Calculated properties

## rock-salt BaS (Fm-3m), (110) surface, 11.4 Å film
DFT (PBEsol) results
mean nearest-neighbor separation: 3.074 Å
film thickness (nucleus to nucleus): 8.757 Å
separation of the closest pair of atoms: 3.041 Å

## Pb4SSeTe2 (Pmm2), neutral S-on-Te antisite (site 1 of 2), 32-atom cell, from the pure elements
r2SCAN meta-GGA results
E<sub>form</sub>: -0.26 eV

## Pt<sub>2</sub>ZrSe<sub>2</sub>S<sub>4</sub>, freestanding sheet
MS2 results
electron affinity: 4.67 eV

## monoclinic Al<sub>4</sub>N<sub>3</sub>F<sub>3</sub>(100) surface (C2), d<sub>slab</sub> = 4.1 Å
HSE06@PBE results
computed lowest direct bandgap: 1.738 eV

## monoclinic Al<sub>3</sub>Ga(100) surface (P2<sub>1</sub>/m), d<sub>slab</sub> = 19.9 Å
DFT (PBEsol) results
computed energy band gap: 0.00 eV

## trigonal Hg<sub>3</sub>Cd<sub>3</sub>S<sub>3</sub>TeSe<sub>2</sub> (P31m)
Stillinger-Weber (force field) results
transverse acoustic velocity v<sub>T</sub> in polycrystalline form: 1.959 km/s
θ<sub>D</sub> from the mean sound velocity: 216.6 K

## monoclinic Cd<sub>4</sub>SSe<sub>3</sub> (Cm), neutral V<sub>Cd</sub> (site 1 of 4), 32-atom supercell, referenced to the pure elements
DFT (PBEsol) results
E<sub>form</sub>: 3.42 eV

## tetragonal SnHf<sub>2</sub>SiO<sub>8</sub> (I-4m2)
r2SCAN meta-GGA results
ΔE<sub>f</sub>: -2.97 eV atom⁻¹